Calculated properties

Task: estimate the rev-vdW-DF2//r2SCAN+rVV10 result for the reaction Hf(CH3)3* + F* → Hf vacancy + HfF(CH3)3(g) at a top Hf atom (originally bonded to 6 F) on (1̄11) surface of HfF₄ (1.78 nm² cell) (remark: not checked against measurements).
Answer: energy cost of releasing the etch product from the surface into the gas phase 1.69 eV

Q: What does rev-vdW-DF2 give for the SiHCl₃/NiSi(111) adsorption system (Ni/Si-terminated, 8.6 CO/nm² preadsorbed) (1.16 nm² cell) (remark: the surface itself rearranges)?
A: The r_max(Cl–Si), adsorbate-internal bonds is 2.07 Å and the Si-H bond length of the adsorbed species is 1.47 Å.

Task: estimate the LC-ωPBE-D3(BJ)/SMD//B3LYP-D4 with no outer waters and a literature proton hydration energy result for [Sb(C₆H₆O₇)(OH)](aq) + H₂O ⇌ [Sb(C₆H₄O₇)(H₂O)₂]⁻(aq) + H⁺(aq) (ligand, in any protonation state: citrate) (remark: the same calculation in ωB97M-V/SMD missed its lab check; the method's mean absolute error on like measurements is 4.1 log units).
Answer: acid dissociation exponent at 25 °C 8.4

Q: What does HSE06//r2SCAN+rVV10 give for a single adatom of Mn on a one-layer-thick WS₂ sheet (remark: the same calculation in r2SCAN+rVV10 missed its lab check on barriers; functionals disagree on its spin)?
A: The surface migration energy by the hopping mechanism, easiest direction is 0.005 eV.

Q: What does r2SCAN give for the bound Cl–vacancy pair, with the vacancy on the N site, in hafnium nitride (Fm3̄m) (Cl next to 6 Hf and 12 N)?
A: The smallest ħω of the three localized Cl modes in a rigid host lattice is 43 meV, the second-lowest of the three local vibrational mode energies of Cl (host atoms fixed) is 43 meV and the highest vibrational mode energy ħω of Cl (host atoms fixed) is 43 meV.

Q: What does LAK on r2SCAN geometries give for an In atom (bonded to 6 O at 2.10 to 2.52 Å) in amorphous oxide with a metal composition of In:Ga:Zn = 1:3:2 (defect-free, quenched sample 8) (remark: such values missed their lab check, which had only other elements; a learned potential made the glass)?
A: The ¹¹⁵In quadrupole coupling C_Q (eQV_zz/h) is -297 MHz.

Task: estimate the r2SCAN result for a Zn atom (bonded to 4 O; 3.90 Å from the defect) at an O vacancy (charge +2; the missing O was bonded to 4 Zn; nearest metals Zn at 2.1 Å, Zn at 2.6 Å, Zn at 2.7 Å, Zn at 2.8 Å and Zn at 3.4 Å) in gallium zinc oxide (amorphous, 1 Ga per 5 Zn) (remark: such values missed their lab check; a learned potential made the glass; the sign means little, as η is near 1).
Answer: ⁶⁷Zn quadrupolar coupling constant C_Q -23.4 MHz and η (EFG) 0.98

Task: estimate the r2SCAN+rVV10 result for C-doped tetragonal (P42/nmc) Hf₀.₅Zr₀.₅O₂ with C on 1.56% of anion sites and charge-compensating O vacancies on 1.56% of O sites (stress-free, one quasi-random Hf16Zr16CO62 cell) (remark: not checked against measurements).
Answer: shortest lattice parameter of the pseudocubic cell 5.080 Å, intermediate pseudocubic lattice constant 5.081 Å and maximum pseudocubic lattice parameter 5.170 Å

Q: What does TASK on r2SCAN geometries give for the P63mc phase of InN incorporating 2.0×10²¹ S atoms per cm³ in place of 6.25% of its N atoms (periodic array of neutral dopants, at the undoped r2SCAN lattice, no spin-orbit coupling) (remark: not checked against measurements)?
A: The doped-to-undoped band velocity ratio at the Fermi surface, corrected for supercell band folding is 0.99, the retained spectral weight (unfolded band, Fermi surface) is 91 %, the S-projected weight of the band at EF is 1.7 % and the wavefunction weight of the undoped band on the replaced atom at kF is 3.9 %.

Q: What does r2SCAN+rVV10 give for the reaction AsH2* + H* → AsH* + H2(g) (elimination from an adsorbed fragment; the group's H leaves with the other site's H) at two bonded surface atoms (Ge-AsH2 and Ge-H) on otherwise H-covered Ge(110) (1.36 nm² cell) (remark: the path's product lies well above the lowest)?
A: The ΔZPE of reaction (to separated products) is -0.16 eV.

Q: What does r2SCAN give for an In atom (neighbours O at 2.04, 2.08, 2.15, 2.32 and 2.37 Å; nearest metal Zn at 3.09 Å; 2.16 Å from the defect) at an O vacancy (charge +2; the missing O was bonded to 4 In; nearest metals In at 2.2 Å, In at 2.4 Å, In at 2.5 Å, In at 2.8 Å and Zn at 3.3 Å) in amorphous oxide with a metal composition of In:Ga:Zn = 3:1:1 (remark: not checked against measurements; a learned potential made the glass; includes a lasting rearrangement of the glass; without the cell's charged background, about 0.2 eV higher per unit of positive charge; with the core hole its sign may differ)?
A: The initial-state contribution to the In 1s binding energy shift from the average over In atoms in the defect-free film is 0.36 eV and the initial-state In 1s core-level binding energy shift relative to the same atom in the defect-free structure is 0.28 eV.

Task: estimate the r2SCAN result for a freestanding 3.08-nm-thick (100)-oriented thin film of tantalum nitride (Fm3̄m) (14 atomic layers, 300 K, current along [011], by projection on atomic spheres) (remark: partly reconstructed from the ideal cut).
Answer: surface-state fraction GSS/G of the ballistic conductance (states over 75% localised within 5 Å of the surface) 3 %

Q: What does HSE06 (partly with r2SCAN force constants) + T-matrix and Boltzmann transport give for Ga on C's site in 4H-SiC (P63mc) (4H polytype, hexagonal (h) C site, neutral, 1 unpaired electron, 1e20 defects/cm³, averaged over directions) (remark: the same calculation in r2SCAN missed its lab check; leaves out scattering by the defect's spin or reorientation; rough, as its electronic state depends on the k-points)?
A: The κ_lat(200 K) is 174 W m-1 K-1, the κ_lat(400 K) is 96.2 W m-1 K-1 and the κ_lat(600 K) is 71.6 W m-1 K-1.

Q: What does r2SCAN on r2SCAN+rVV10 geometries give for a C atom (bonded to H and 2 N; C-N 1.33 to 1.35 Å) of intact adsorbed 1,2,4-triazole on clean Co(0001) (coverage 1.19 per nm²)?
A: The Bader charge on C in the ground state is 1.06 e, the QTAIM charge of C in the presence of the core hole, including the hole's charge is -0.27 e, the local spin moment ms(C) in the ground state is -0.01 μB, the local spin magnetic moment on C in the core-hole state is -0.11 μB and the gain in QTAIM electron population of the adsorbate due to the core hole (exaggerates the charge transfer) is 0.71.

Q: What does r2SCAN give for beryllium (P6₃/mmc) (in tension along [2-1-10], other stresses relaxed)?
A: The initial modulus of elasticity is 323 GPa.

Q: What does ωB97M-V/C-PCM//B3LYP-D4 give for the aqueous cleavage of the Si-Ge bond of SiH2-Ge on an edge of a ten-atom cage cut from silicon and capped with H, as on a (100) face, with Si elsewhere (a cluster model of SiGe) by HF2⁻ (3 further explicit waters, etchant at 1 mol/L, associative path) (remark: this method missed its lab check; rough, as its top isn't a saddle; ωB97M-V's barriers for Ge and SiGe are far above those from measured etch rates)?
A: The ΔG‡(25 °C, largest rise from reactants or any earlier minimum) is 71.0 kJ/mol and the log10 of the Eyring rate constant per bond (s⁻¹) at 25 °C and 1 M etchant is 0.4.

Task: estimate the rev-vdW-DF2 result for N(CH₃)₃(ads) → CH₃N(CH₂)CH₃(ads) + H(ads) on Al-terminated Ni₂Al₃(101̄1) (remark: this method missed its lab check).
Answer: energy barrier for the surface reaction from the adsorbed initial state 1.21 eV and transition-state level on the energy profile, with the gas-phase reactant as zero 0.11 eV

Q: What does r2SCAN give for Cd migration by the vacancy mechanism in Ti3SiC2 (P63/mmc) (on Si's site, paired with a vacancy of Si) (remark: this method missed its lab check; diffusion in real samples may be far faster)?
A: The activation energy of diffusion with equilibrium vacancies, referenced to bulk Si is 2.88 eV.

Q: What does r2SCAN give for carbon at the oxygen position in hexagonal lanthanum oxide (net spin 0 μB at charge +4 and 1 μB at charge +3, in a metastable form at charge +4) (remark: one charge is never the lowest (negative U); such values missed their lab check)?
A: The Franck–Condon relaxation energy in charge state +4 after a vertical transition from charge state +3 is 1.22 eV, the Huang–Rhys S of the final charge state +4 after a vertical transition at the geometry of charge state +3 is 38, the ħΩ (charge +4, +4/+3 configuration coordinate) is 28 meV, the Franck–Condon relaxation energy in charge state +3 after a vertical transition from charge state +4 is 1.18 eV, the Huang–Rhys S of the final charge state +3 after a vertical transition at the geometry of charge state +4 is 39 and the ħΩ (charge +3, +4/+3 configuration coordinate) is 25 meV.

Q: What does r2SCAN ΔSCF on r2SCAN+rVV10 geometries give for a C atom (bonded to 3 F and C; one of 2 alike) of intact adsorbed hexafluoroacetylacetone (enol) on bare NiAl(110) (coverage 1.08 per nm²) (remark: not checked against measurements)?
A: The core-level C 1s binding-energy shift (relative to C bonded to 3 F and C in gaseous Hhfac, a mean over 2 such atoms, after adding the adsorbate-free surface's work function) is -2.52 eV, the initial-state part of the C 1s shift (relative to C bonded to 3 F and C in gaseous Hhfac, a mean over 2 such atoms, after adding the adsorbate-free surface's work function) is -0.33 eV and the final-state (screening) part of the C 1s shift (relative to C bonded to 3 F and C in gaseous Hhfac, a mean over 2 such atoms, after adding the adsorbate-free surface's work function) is -2.19 eV.

Q: What does HSE06 on r2SCAN+rVV10 geometries give for a free-standing ZrO₂ slab (parent phase: tetragonal P42/nmc, orientation: (110), cation layers: 6) (indexed on a 3.6 × 3.6 × 5.2 Å cell, with 2 H2O taken up on each face per 26 Å² cell) (remark: not checked against measurements; the bare film is only metastable; sensitive to the arrangement of H)?
A: The ionisation potential shift relative to the clean slab (measured from the bulk valence band maximum, averaged over the two faces) is -2.03 eV.

Q: What does r2SCAN on r2SCAN+rVV10 geometries give for the reaction Si-Si + HCl → Si-Cl + H-Si of one molecule with one Si-Si bond in a-SiO_x with x = 1.5 (simulation cell: Si₄₄O₆₆) (at one 2.3 Å bond picked for a low transition state, with the attacked Si bonded to 2 O and 2 Si, and the leaving Si to 3 O and 1 Si at angles of 107°, 108° and 116° to the bond) (remark: the same calculation in r2SCAN+rVV10 missed its lab check on reaction energies; the glass is a bond-switching model)?
A: The energy of the product minus that of the free molecule plus the empty glass is 0.02 eV.

Task: estimate the ωB97X-D3(BJ) result for gas-phase ligand exchange between AlH(C₂H₅)₂ and BH₃ to form AlH₂(C₂H₅) and BH₂CH₂CH₃.
Answer: ΔS_rxn at 298 K and 1 bar 28.7 J/(mol K) and ΔZPVE from reactants to products 0.8 kJ/mol

Q: What does r2SCAN ΔSCF on r2SCAN+rVV10 geometries give for a C atom (in C10H14IrO4; bonded to O and 2 C; C-O 1.25 Å, C-C 1.42 to 1.52 Å; one of 2 alike) of the adsorbed product of the step O-H* + Ir(acac)3 → O-Ir(acac)2* + Hacac on hydroxylated α-Al2O3(0001), with 15.3 bridging OH per nm² (coverage 0.73 per nm²) (remark: its lab check passed, but had no case like this; the product may have lower forms)?
A: The binding energy Eb of the carbon 1s level with respect to the vacuum level of the surface without adsorbates (calibrated to one measured line) is 290.16 eV.

Task: estimate the harmonic transition-state theory on RPBE//rev-vdW-DF2 result for the dissociation of adsorbed SiCl₄ into adsorbed SiCl₃ and adsorbed Cl on the Si-terminated (011) surface of IrSi (b < a < c setting) precovered with 10.2 P per nm² (1.57 nm² cell) (remark: DFT didn't follow the whole path).
Answer: log10 γ at 300 °C, γ = reaction probability per gas-surface collision -15.9

Task: estimate the LDA result for a parallel bilayer of GaS sliding from AbbA BccB to AbbA CaaC stacking (under a vertical pressure of 8 GPa, sites lettered from the bottom, anions in capitals) (remark: the same calculation in r2SCAN+rVV10 missed its lab check).
Answer: width of a shear domain wall in the Frenkel–Kontorova model 1.81 nm

Task: estimate the r2SCAN result for a vacancy of O next to a vacancy of O in HfSiO4 (I41/amd) (charge +2) (remark: the vacancy's electrons may be shared out unevenly).
Answer: Si Bader charge (one atom, 1.1 Å from the defect center) 1.63 e, Hf Bader charge (one atom, 2.1 Å from the defect center) 2.66 e, average Bader charge of 4 O atoms 2.5 Å from the defect center -1.48 e, average Bader charge of 2 O atoms 3.0 Å from the defect center -1.49 e, average Bader charge of 2 Hf atoms 3.5 Å from the defect center 2.69 e and average Bader charge of 4 O atoms 3.7 Å from the defect center -1.48 e

Task: estimate the rev-vdW-DF2 result for an ordered monolayer of C6H6O (R-OH → RO* + H*, R = phenyl, H* on a surface anion) on pristine RuO₂(110) (5.1 molecules per nm², 2 per cell) (remark: this kind of calculation missed its lab check; r2SCAN+rVV10's magnetism here may be an artefact; such changes were mostly too negative; without spin, though the layer may be magnetic).
Answer: coating-induced work function change -2.05 eV

Task: estimate the r2SCAN result for a pair made of fluorine at the oxygen position and the hydrogen interstitial in HZO (Pc) (on the O site with 1 Hf + 2 Zr neighbours at a mean 2.11 Å, net spin 1 μB at charge +1 and 0 μB at charge 0, in a metastable form at charge 0) (remark: one charge is never the lowest (negative U); the host also self-traps holes; such energies were too low in their lab check).
Answer: classical (Franck-Condon) emission energy for radiative hole capture at charge 0 3.14 eV

Task: estimate the r2SCAN result for interstitial H near the interface of SiO2 on Si0.5Ge0.5(001) strained to Si (4.0 Å into the Si0.5Ge0.5 from interface 2, bonded to 2 Si at charge +1, bonded to 1 Si at charge -1, Fermi level at the VBM of Si0.5Ge0.5, against H2 molecules) (remark: one site in one model; not checked against measurements).
Answer: formation energy of the 0 charge state 1.56 eV and formation energy of the -1 charge state 1.55 eV

Task: estimate the PBEsol result for polar orthorhombic (Pca21) HfO2 with Gd on 6.25% of the cation sites and compensating vacancies on 1.56% of the O sites ((001) film at +3% biaxial strain, one quasi-random Hf30Gd2O63 cell, uniform polarization reversal with oxygen crossing the cation planes, through Pbcm) (remark: not checked against measurements).
Answer: barrier height for polarization switching 169.3 meV per formula unit, energy of the switched state referenced to the as-built state, dopants staying on the same sites 5.0 meV per formula unit and c-axis spontaneous polarization, half the polarization change on switching 72.7 μC/cm2

Task: estimate the LDA result for polar orthorhombic ZrO₂ (No. 29) with 3.12% of the anions replaced by N and 1.56% of the O sites vacant to balance charge ((111) film at +2% biaxial strain, Zr32O61N2 cell, uniform polarization reversal through the tetragonal structure) (remark: the same calculation in r2SCAN+rVV10 missed its lab check; probably an upper bound; the tetragonal structure is distorted; real films switch at far lower fields).
Answer: ideal coercive field from the steepest point of the switching energy profile, forward 6.5 MV/cm and backward-switching intrinsic Ec, from the steepest gradient of the energy–polarization path 4.9 MV/cm